Mg2Zn2Se3Te (space group Cm), neutral Mg vacancy (site 1 of 2), 32-atom cell, from the pure elements | AM05 (remark: doubtful: it includes the strain energy of another functional's geometry) | defect formation energy 4.27 eV
AgAl5 (space group P-3m1, #164), nickel at the aluminum position (NiAl) (site 1 of 3), 1/20 substitution | DFT-r2SCAN | substitution energy -0.81 eV